With hybrid DFT (HSE06), we obtain for Pr₂La₂O₄Se₃ [Amm2] (remark: 4f levels left out) a calculated E_gap of 2.4 eV.
With GW (G₀W₀@r2SCAN), we obtain for YAlO3 [R-3c] a calculated E_gap of 7.7 eV.
With DD-r2SCANH, we obtain for C₁₁H₉O₁₀ [P3̄] a calculated E_gap of 8.1 eV.
With hybrid DFT (HSE06), we obtain for AgAl5S8 [P4332] a calculated E_gap of 2.2 eV.
Calculations on Sn₂K₂S₅ [C2/c] with hybrid DFT (HSE06) yield a calculated E_gap of 2.4 eV. As measured, it has a band gap of 2.36 eV (monoclinic).
With GW (G₀W₀@r2SCAN), we obtain for CoCuO₂ delafossite (start: r²SCAN) a calculated E_gap of 1.3 eV.
Calculations on Sr₂SF₂ [P3̄m1] with hybrid DFT (HSE06) yield a calculated E_gap of 4.6 eV.
Calculations on anatase TiO₂ [I4₁/amd] with hybrid DFT (HSE06) yield a calculated E_gap of 3.6 eV. When it is measured, the band gap is 3.2 eV (anatase, bulk).